orthorhombic Zr<sub>3</sub>HfO<sub>8</sub> (Pmm2, no. 25), under biaxial strain of +0.8% in the (100) plane
functional: PBEsol
atomic volume: 11 Å³/atom